DFT results

one Cd atom on free-standing pristine graphene by r²SCAN+rVV10 (remark: not checked against measurements) → through-plane migration barrier across the sheet from the landing site 12.85 eV
one copper atom on free-standing monolayer 1H-MoSe<sub>2</sub> with one molybdenum vacancy by r²SCAN+rVV10 (remark: not checked against measurements; leaving the opening costs more) → through-plane migration barrier across the sheet from the landing site 0.08 eV, ΔE‡ for passage through the sheet from the most stable site 0.22 eV
one antimony atom on an unsupported, defect-free hexagonal bilayer of SiO<sub>2</sub> by r²SCAN+rVV10 (remark: not checked against measurements; the top is a crossing of two electronic states; assumes that the spin changes freely) → through-plane migration barrier across the sheet from the landing site 2.70 eV
one Pb atom on suspended single-layer 1H-WS<sub>2</sub> with two adjacent S2 double vacancies, each an empty column by RPBE on r²SCAN+rVV10 geometries (remark: not checked against measurements) → through-plane migration barrier across the sheet from the landing site 5.02 eV
one Zr atom on free-standing monolayer 1H-NbS2 with two S vacancies, one in each face and as close as they can be by r²SCAN+rVV10 on rev-vdW-DF2 geometries (remark: not checked against measurements; noisy, as this method makes the sheet falsely magnetic) → through-plane migration barrier across the sheet from the landing site 1.90 eV
Na adatom on a free-standing 1T-HfS<sub>2</sub> monolayer with a nearest-neighbour S divacancy across the layer, one vacancy in the top and one in the bottom face by r²SCAN+rVV10 (remark: not checked against measurements) → through-plane migration barrier across the sheet from the landing site 2.55 eV, ΔE‡ for passage through the sheet from the most stable site 2.57 eV
one Pb atom on free-standing graphene with a divacancy whose 4 rim atoms are replaced by N by HSE06+rVV10 on r²SCAN+rVV10 geometries (remark: not checked against measurements) → through-plane migration barrier across the sheet from the landing site 5.02 eV
single V adatom on a free-standing pristine 1H-NbS<sub>2</sub> monolayer by RPBE on rev-vdW-DF2 geometries (remark: not checked against measurements) → through-plane migration barrier across the sheet from the landing site 2.65 eV
one Cr atom on a substrate-free 1H-TaS<sub>2</sub> single layer with an isolated S vacancy in the upper atomic plane of S by r²SCAN+rVV10 on rev-vdW-DF2 geometries (remark: not checked against measurements; a trap on the path costs more to leave; assumes that the spin changes freely; noisy, as this method makes the sheet falsely magnetic) → top-to-bottom penetration barrier (E<sub>b</sub>) from the as-landed adsorbed state 2.56 eV, energy barrier for penetration through the sheet from below, measured from the landing site 2.94 eV
single Sr atom on freestanding pristine monolayer GaS by rev-vdW-DF2 on r²SCAN+rVV10 geometries (remark: not checked against measurements; a trap on the path costs more to leave) → through-plane migration barrier across the sheet from the landing site 3.19 eV
single Y adatom on a defect-free, free-standing h-BN monolayer by RPBE on r²SCAN+rVV10 geometries (remark: not checked against measurements) → through-plane migration barrier across the sheet from the landing site 5.42 eV
one Rh atom on substrate-free monolayer 1H-MoS<sub>2</sub> with a Mo-centred vacancy including three of its first-shell S atoms (cut from the top face) by RPBE on r²SCAN+rVV10 geometries (remark: not checked against measurements; the top is a crossing of two electronic states; assumes that the spin changes freely; leaving the opening costs more) → top-to-bottom penetration barrier (E<sub>b</sub>) from the as-landed adsorbed state 0.09 eV, energy barrier for penetration through the sheet from below, measured from the landing site 0.03 eV
one Sr atom on free-standing monolayer h-BN with a six-atom hole (one ring) whose 6 rim atoms each carry one H by RPBE on r²SCAN+rVV10 geometries (remark: not checked against measurements) → through-plane migration barrier across the sheet from the landing site 1.75 eV
one Pt atom on free-standing graphene with a divacancy rebuilt as three pentagons and three heptagons by rev-vdW-DF2 on r²SCAN+rVV10 geometries (remark: not checked against measurements) → through-plane migration barrier across the sheet from the landing site 3.05 eV
isolated Sr atom on substrate-free 1H-MoS<sub>2</sub> single layer with a through-thickness S divacancy, one S atom missing from each face at the same lateral site by rev-vdW-DF2 on r²SCAN+rVV10 geometries (remark: not checked against measurements) → through-plane migration barrier across the sheet from the landing site 6.93 eV
lone Fe atom on free-standing graphene with a V3 trivacancy by r²SCAN+rVV10 (remark: not checked against measurements; the atom falls into the opening, which then holds it; leaving the opening costs more) → through-plane migration barrier across the sheet from the landing site 0.00 eV
one Co atom on free-standing graphene with a single C vacancy whose 3 rim atoms are replaced by N by r²SCAN+rVV10 (remark: not checked against measurements; leaving the opening costs more) → through-plane migration barrier across the sheet from the landing site 1.64 eV
Sb adatom on free-standing O-doped 1H-MoTe<sub>2</sub> monolayer (one upper-face Te replaced by O) by rev-vdW-DF2 on r²SCAN+rVV10 geometries (remark: not checked against measurements; assumes that the spin changes freely) → top-to-bottom penetration barrier (E<sub>b</sub>) from the as-landed adsorbed state 2.32 eV, energy barrier for penetration through the sheet from below, measured from the landing site 2.16 eV
single Ni atom on freestanding InSe monolayer with one Se vacancy in the top Se layer by rev-vdW-DF2 on r²SCAN+rVV10 geometries (remark: not checked against measurements; from below, a trap on the path costs more to leave) → top-to-bottom penetration barrier (E<sub>b</sub>) from the as-landed adsorbed state 0.84 eV, energy barrier for penetration through the sheet from below, measured from the landing site 0.44 eV
single Fe adatom on a free-standing pristine 1H-MoS<sub>2</sub> monolayer by rev-vdW-DF2 on r²SCAN+rVV10 geometries (remark: not checked against measurements) → through-plane migration barrier across the sheet from the landing site 2.13 eV
one Zn atom on free-standing monolayer 1H-MoS2 with O in place of one S of the upper face by RPBE on r²SCAN+rVV10 geometries (remark: not checked against measurements) → top-to-bottom penetration barrier (E<sub>b</sub>) from the as-landed adsorbed state 5.83 eV, energy barrier for penetration through the sheet from below, measured from the landing site 5.90 eV
one Cr adatom on free-standing graphene with a H-saturated four-atom hole (one C and its three neighbours removed), one H per each of 6 edge atoms by r²SCAN+rVV10 (remark: not checked against measurements; a lower path may be missing; may not be converged; leaving the opening costs more) → through-plane migration barrier across the sheet from the landing site 0.32 eV
isolated Ag atom on suspended defect-free graphene, strained 2% biaxially in tension by r²SCAN+rVV10 (remark: not checked against measurements) → through-plane migration barrier across the sheet from the landing site 10.95 eV
In single atom on pristine 1T-phase HfSe<sub>2</sub> monolayer, free-standing by rev-vdW-DF2 on r²SCAN+rVV10 geometries (remark: not checked against measurements; may not be converged) → through-plane migration barrier across the sheet from the landing site 4.42 eV
one Pt atom on free-standing monolayer 1H-MoS2 with a vacancy of one Mo and three of its S neighbours (cut from the upper face) by r²SCAN+rVV10 (remark: not checked against measurements; a trap on the path costs more to leave; from below, a trap on the path costs more to leave; leaving the opening costs more) → top-to-bottom penetration barrier (E<sub>b</sub>) from the as-landed adsorbed state 0.05 eV, energy barrier for penetration through the sheet from below, measured from the landing site 0.68 eV
Mo adatom on free-standing O-doped 1H-WS<sub>2</sub> monolayer (one upper-face S replaced by O) by r²SCAN+rVV10 (remark: not checked against measurements; from below, a trap on the path costs more to leave; assumes that the spin changes freely) → top-to-bottom penetration barrier (E<sub>b</sub>) from the as-landed adsorbed state 3.28 eV, energy barrier for penetration through the sheet from below, measured from the landing site 3.10 eV
one Ru atom on free-standing graphene with a divacancy rebuilt as three pentagons and three heptagons by HSE06+rVV10 on r²SCAN+rVV10 geometries (remark: not checked against measurements) → through-plane migration barrier across the sheet from the landing site 3.52 eV
one K atom on free-standing monolayer 1H-MoSe2 with O in place of one Se of the upper face by r²SCAN+rVV10 (remark: not checked against measurements) → top-to-bottom penetration barrier (E<sub>b</sub>) from the as-landed adsorbed state 7.65 eV, energy barrier for penetration through the sheet from below, measured from the landing site 7.06 eV
single Au atom on freestanding 1T-HfS<sub>2</sub> monolayer with one S vacancy in the top S layer by r²SCAN+rVV10 (remark: not checked against measurements) → top-to-bottom penetration barrier (E<sub>b</sub>) from the as-landed adsorbed state 4.05 eV, energy barrier for penetration through the sheet from below, measured from the landing site 0.99 eV
one silver atom on free-standing monolayer 1H-TaS<sub>2</sub> with one tantalum vacancy by RPBE on rev-vdW-DF2 geometries (remark: not checked against measurements; a trap on the path costs more to leave; leaving the opening costs more) → through-plane migration barrier across the sheet from the landing site 0.22 eV
isolated Ca atom on substrate-free single-layer h-BN with a 21.8° misorientation tilt boundary of pentagons and heptagons having homonuclear B-B bonds by rev-vdW-DF2 on r²SCAN+rVV10 geometries (remark: not checked against measurements) → top-to-bottom penetration barrier (E<sub>b</sub>) from the as-landed adsorbed state 5.07 eV, energy barrier for penetration through the sheet from below, measured from the landing site 5.09 eV
one gold atom on free-standing monolayer 1H-WS<sub>2</sub> with one tungsten vacancy by r²SCAN+rVV10 (remark: not checked against measurements; may not be converged; leaving the opening costs more) → through-plane migration barrier across the sheet from the landing site 0.15 eV